amorphous InGaZnO4, Zn atom (with a share of the trapped electrons; neighbours O at 1.91 and 1.93 Å; nearest metal In at 2.62 Å; 4.95 Å from the defect) at interstitial H (charge -1; as a hydroxyl; nearest metals In at 2.6 Å, Zn at 2.6 Å, Ga at 2.7 Å, Ga at 2.8 Å and In at 3.0 Å); LAK ΔSCF on r2SCAN geometries (remark: not checked against measurements; a learned potential made the glass; metals trap two of the electrons, and in HSE06 such forms are almost never as stable as charge +1; includes a lasting rearrangement of the glass; without the cell's charged background, about 0.2 eV higher per unit of positive charge); EB(Zn 2p) − ⟨EB(Zn 2p, defect-free film)⟩: 0.21 eV